Computed values

r²SCAN+rVV10 predicts that ZnBeTe2 (#160) has a m_h* (ab plane) of 0.32 m0 and a hole mass parallel to the c-axis of 1.2 m0.

r²SCAN+rVV10 predicts that CsKSiSe3 (#12) has a hole eff. mass (13° from [101]) of 2.9 m0, a b-axis hole effective mass of 3.2 m0 and a hole eff. mass (9° from [10−1]) of 4.6 m0.

r²SCAN+U gives V2O3(OH)3 (#2) a hole mass parallel to the c-axis of 16 m0.

r²SCAN+U+rVV10 predicts that CrO(PO4) (P-1) has an effective mass of holes at 7° to the a-axis of 2.7 m0, an effective mass of holes at 7° to the b-axis of 3.9 m0 and a hole effective mass perpendicular to the ab plane of 36 m0.

DFT-r2SCAN gives Cs2BaBe2F8 (R-3m) a m_h* (ab plane) of 43 m0.

r²SCAN+U predicts that NaMnF3 (Pnma) has a hole effective mass along the a axis of 7.1 m0 and a hole mass parallel to the c-axis of 13 m0.

DFT-r2SCAN predicts that Li14P2O3N6 (#147) has a m_h* (ab plane) of 2.2 m0.

r²SCAN+rVV10 predicts that C11H8FN3O (Pc) has a b-axis hole effective mass of 1.7 m0 and a hole effective mass m_h* at 3° from [001] of 7.8 m0.

DFT-r2SCAN gives Y4Se7S (P1) a b-axis hole effective mass of 0.074 m0, a hole effective mass along the a axis of 0.18 m0 and a hole mass parallel to the c-axis of 4.4 m0.

DFT-r2SCAN gives NaBiWO4(SeO4) (I-4) a m_h* (ab plane) of 1.6 m0 and a hole mass parallel to the c-axis of 3.2 m0.

r²SCAN+rVV10 gives Hf(SO4)2·4H2O (Fddd) a hole mass parallel to the c-axis of 5.7 m0, a b-axis hole effective mass of 6.2 m0 and a hole effective mass along the a axis of 7.1 m0.

r²SCAN+rVV10 gives CsRb2Cu3As2 (#166) a m_h* (ab plane) of 1.5 m0 and a hole mass parallel to the c-axis of 0.82 m0.

r²SCAN+rVV10 predicts that C16H14O2S (P-1) has a b-axis hole effective mass of 2.4 m0.

r²SCAN+U predicts that CuNiRhF6 (#102) has a m_h* (ab plane) of 5.0 m0.

DFT-r2SCAN predicts that Cu2In2TeS3 (#5) has an effective mass of holes at 18° to the a-axis of 0.65 m0, a b-axis hole effective mass of 0.93 m0 and an effective hole mass along a direction tilted 18° from the normal to the a–b plane of 1.3 m0.

DFT-r2SCAN predicts that YAg5S4 (#71) has a b-axis hole effective mass of 0.42 m0, a hole mass parallel to the c-axis of 1.4 m0 and a hole effective mass along the a axis of 2.0 m0.

DFT-r2SCAN gives CaGeP2 (#15) a b-axis hole effective mass of 1.2 m0, a hole mass 5° off the bc-plane normal of 1.7 m0 and a hole effective mass m_h* at 5° from [001] of 2.6 m0.

r²SCAN+rVV10 gives Mg5Te4S (P3m1) a m_h* (ab plane) of 0.93 m0.

DFT-r2SCAN predicts that Cs2RbAl3F12 (#166) has a m_h* (ab plane) of 17 m0 and a hole mass parallel to the c-axis of 13 m0.

r²SCAN+rVV10 predicts that C2H6F3NOSi (#14) has a hole effective mass m_h* at 16° from [001] of 15 m0 and a b-axis hole effective mass of 33 m0.

r²SCAN+rVV10 gives C24H24N4O4Si (#2) a hole effective mass at 16° from the normal to the ac plane of 7.5 m0, an effective mass of holes at 19° to the a-axis of 14 m0 and a hole effective mass m_h* at 12° from [001] of 48 m0.

r²SCAN+rVV10 predicts that RbSr2US5 (#71) has a b-axis hole effective mass of 42 m0.

r²SCAN+rVV10 predicts that HgSn2Br6 (#12) has a hole mass 18° off the bc-plane normal of 0.76 m0, a b-axis hole effective mass of 0.92 m0 and a hole effective mass m_h* at 18° from [001] of 2.7 m0.

r²SCAN+U+rVV10 gives MnAl2I2Br6 (#12) a b-axis hole effective mass of 3.4 m0, an effective mass of holes at 15° to the a-axis of 7.9 m0 and an effective hole mass along a direction tilted 15° from the normal to the a–b plane of 28 m0.